Computed values

Compound  Functional  Remark  Thermochemical threshold energy at 0 K [eV]
gas-phase ion-pair dissociation e⁻ + TiHCl → TiH⁺ + Cl⁻ + e⁻  ωB97M-V//ωB97X-D3(BJ)  not checked against measurements  7.82